Task: estimate the DFT-HSE06 result for Na2SnS3 (space group C2/m).
Answer: calculated smallest valence-to-conduction band separation at the same k-point 2.71 eV

Q: What does HSE06 with PBEsol spin-orbit shift give for a crystal of GaSe grown at anion share 1 and a temperature of 500 °C, with cadmium doping of 10^16.1 per cm³?
A: The acceptor ionization energy is 0.256 eV.

Q: What does DFT-r2SCAN give for BaLaPr2Ni4 (space group P21/m) (spin polarization neglected)?
A: The volume per atom is 24.4 Å³/atom.

Task: estimate the LDA result for tin in silicon (001) under chlorine at Δμ = −0.55 eV.
Answer: surface energy (E_surf) 0.907 J/m², averaged surface stress 0.486 N/m, chemical-potential margin to the nearest phase boundary 0.47 eV and ΔE_seg -0.0952 eV